{"formula": "SrAl2O(BO3)2", "sg": "R32", "xc": "DFT (r2SCAN)", "first-neighbor distance r(B–O) [Å]": 1.37, "first-neighbor distance r(Al–O) [Å]": 1.68, "first-neighbor distance r(Sr–O) [Å]": 2.55}
{"formula": "AgAcSeS", "sg": "R-3m", "xc": "r2SCAN+rVV10", "first-neighbor distance r(Ag–Se) [Å]": 2.71, "first-neighbor distance r(Ac–S) [Å]": 2.87}
{"formula": "AuCu2Mg3Y3", "sg": "P-62m", "xc": "DFT (r2SCAN)", "first-neighbor distance r(Mg–Au) [Å]": 2.75, "first-neighbor distance r(Mg–Cu) [Å]": 2.86, "first-neighbor distance r(Y–Cu) [Å]": 3.03}
{"formula": "InNi2Sr", "sg": "R3m", "xc": "DFT (r2SCAN)", "NN Ni–Ni separation [Å]": 2.37, "first-neighbor distance r(Ni–In) [Å]": 2.67, "first-neighbor distance r(Sr–Ni) [Å]": 3.20}
{"formula": "CrZr5Sb2", "sg": "I4/mcm", "xc": "DFT (r2SCAN)", "NN Cr–Cr separation [Å]": 2.78, "NN Zr–Zr separation [Å]": 2.78, "first-neighbor distance r(Zr–Cr) [Å]": 2.85, "first-neighbor distance r(Zr–Sb) [Å]": 2.91}
{"formula": "PbK3Rb3I8", "sg": "R-3m", "xc": "r2SCAN+rVV10", "first-neighbor distance r(Pb–I) [Å]": 3.26, "first-neighbor distance r(K–I) [Å]": 3.50, "first-neighbor distance r(Rb–I) [Å]": 3.62}
{"formula": "NaTlSr2I6", "sg": "R3", "xc": "r2SCAN+rVV10", "first-neighbor distance r(Na–I) [Å]": 3.18, "first-neighbor distance r(Sr–I) [Å]": 3.24, "first-neighbor distance r(Tl–I) [Å]": 3.39}
{"formula": "Co2P5O15", "sg": "P2/c", "xc": "r2SCAN+U", "first-neighbor distance r(P–O) [Å]": 1.47, "first-neighbor distance r(Co–O) [Å]": 1.94}